* C1 Ga1 V2 (10-10) surface [P6<sub>3</sub>/mmc], 5.0 Å slab: r2SCAN+SOC work function 4.5 eV
* Nb1 Pt1, (100) slab, approx. thickness 9 Å, V instead of the outermost Nb: HSE06 hybrid DFT (remark: doubtful) work function 4.4 eV
* Ba1 Co2 Ga5 (1 0 0) surface [Immm], 8.1 Å slab: GGA-PBEsol work function 3.8 eV
* Ti3Mo2Co [P4/mmm], (101) surface, 11.6 Å film: GGA-PBEsol work function 3.7 eV
* In4 Rh1 Sc5 (1 0 1) surface [P4/mmm], 12.5 Å slab: GGA-PBEsol work function 3.5 eV
* Mo4 Nb1 S1 Se9 [Cm], two-dimensional (2D) nanosheet, 2-layer: rVV10 (remark: doubtful) work function 5.6 eV
* N2 Ta1 W1 (1 1 0) surface [Cmc2<sub>1</sub>], 12.2 Å slab: r2SCAN+D3(BJ) work function 3.9 eV
* Cu1 Nb1 Te2 (0 0 1) surface [P2<sub>1</sub>/m], 6.9 Å slab: r2SCAN+SOC work function 4.3 eV
* Cu2 Li1 Si1 (1 1 0) surface [Fm-3m], 4.0 Å slab: r2SCAN meta-GGA work function 3.5 eV
* Ir1 Sr2, (110) slab, approx. thickness 8 Å, Rh instead of the outermost Ir: r2SCAN meta-GGA work function 2.8 eV
* Pd6InBi2, (10-10) film, about 13 Å thick (on the ordered crystal's own axes), with Ag for the outermost Pd: r2SCAN meta-GGA work function 4.2 eV
* V4W3Cr [P4/mmm], (110) surface, 4.3 Å film: r2SCAN meta-GGA work function 4.8 eV
* Ag1 Cu9 (0 1 0) surface [C2/m], 5.4 Å slab: r2SCAN meta-GGA work function 4.6 eV
* C1 V3 (1 1 0) surface [Cmcm], 8.4 Å slab: r2SCAN meta-GGA work function 3.8 eV
* Nb1 Ni1 Ta1 (1 1 0) surface [Fmmm], 6.3 Å slab: r2SCAN meta-GGA work function 4.2 eV
* In4AlP2Sb3 [Imm2], (010) surface, 6.6 Å film: GGA-PBEsol (remark: doubtful) work function 4.6 eV
* La8Al2Ge [C2/m], (001) surface, 13.4 Å film: GGA-PBEsol work function 2.9 eV
* Co2 Cu2 Pt1 (1 1 0) surface [Immm], 4.2 Å slab: HSE06 hybrid DFT (remark: doubtful: the cells may be in different spin or electronic states, so their differences needn't come from the stated change) work function 4.8 eV
* Ca2 In3 Pd2 (1 1 0) surface [C2/m], 8.0 Å slab: r2SCAN+D3(BJ)-ATM work function 3.2 eV
* ScGe, (001) film, about 10 Å thick, with Y for the outermost Sc: r2SCAN-L work function 2.7 eV
* Al1 Ta3, (010) slab, around 10 Å in thickness, indices relative to the ordered structure's axes, outermost Al exchanged for Si: HSE12 work function 4.3 eV
* Ni1 Ru2 Y3 (1 0 1) surface [P4/mmm], 9.6 Å slab: r2SCAN meta-GGA work function 3.1 eV
* MnFe4Ni5 [P4/m], (110) surface, 7.8 Å film: GGA-PBEsol work function 4.3 eV
* Bi1 Ni1 O4 (1 1 0) surface [I4<sub>1</sub>md], 7.1 Å slab: GGA-PBEsol (remark: doubtful) work function 6.4 eV